Computed values

Q: What does LAK on r2SCAN geometries give for an H atom (of a hydroxyl; nearest O at 0.970 and 2.39 Å; its O has Ga at 1.91 Å (which has 5 O), Zn at 1.97 Å (3 O)) at interstitial H (charge -1; as a hydroxyl; nearest metals Ga at 2.4 Å, Zn at 2.4 Å, Zn at 2.7 Å, Zn at 3.1 Å and Zn at 3.2 Å) in amorphous oxide of Ga and Zn in the atomic ratio 1:1 (remark: such values missed their lab check, which had only other elements; a learned potential made the glass; metals trap two of the electrons, and in HSE06 such forms are almost never as stable as charge +1; includes a lasting rearrangement of the glass)?
A: The C_Q (e²qQ/h) of ²H is 0.285 MHz and the quadrupole asymmetry parameter η is 0.09.

Task: estimate the r2SCAN ΔSCF on r2SCAN+rVV10 geometries result for an O atom (in C5H2F6O2; bonded to C, and to Si of the surface; accepting an H bond from O) of reacted hexafluoroacetylacetone (enol) (turned into C6H5F6O2 (with CH3 from the slab, on Si)) on α-cristobalite SiO2(101) with 2.4 OSiMe3 and 2.4 OH per nm² (coverage 0.61 per nm²) (remark: not checked against measurements; one of several forms of this termination; other products may be lower).
Answer: core-level O 1s binding-energy shift (relative to O bonded to C in gaseous Hhfac) -1.54 eV, initial-state part of the O 1s shift (relative to O bonded to C in gaseous Hhfac) -0.96 eV and final-state (screening) part of the O 1s shift (relative to O bonded to C in gaseous Hhfac) -0.58 eV

Q: What does PBE0-D3(BJ)//ωB97X-D3(BJ) give for the gas-phase dissociative ionization e⁻ + AlH2(OMe) → AlH(OMe)⁺ + H + 2 e⁻ (remark: not checked against measurements)?
A: The E$_{th}$ (thermochemical, 0 K) is 10.32 eV.

Task: estimate the optB88-vdW//rev-vdW-DF2 result for the reaction Al(Me-amd)* → Al* + Me-amd* on Al/Ir-terminated IrAl(110) (Me-amd: N,N'-dimethylacetamidinate) (remark: the same calculation in rev-vdW-DF2 missed its lab check; the saddle has no imaginary mode on a rigid slab; DFT didn't follow the whole path).
Answer: forward barrier E$_a$,fwd, referenced to the adsorbed reactant 1.32 eV